Simulation summary

WC predicts that the (010) surface plane of calcium zinc germanide Ca3Zn2Ge4 (C2/m, no. 12) (8.4 Å film) has a vacuum work function of 3.1 eV.